Computed values

HSE06 on r2SCAN geometries run on non-crystalline In–Ga–Zn oxide with [In]:[Ga]:[Zn] = 3:2:1, O atom (bonded to 3 In and 1 Ga; 3.19 Å from the defect) at an O vacancy holding one H (charge -1; as H on metal; the missing O was bonded to 1 In, 1 Ga and 1 Zn; nearest metals Zn at 1.9 Å, Ga at 1.9 Å, In at 2.2 Å, Ga at 3.2 Å and In at 3.7 Å) (remark: such values missed their lab check; a learned potential made the glass; metals trap two of the electrons, and in HSE06 such forms are almost never as stable as charge +1; the sign means little, as η is near 1) finished: ¹⁷O NMR quadrupolar coupling parameter C_Q = -3.17 MHz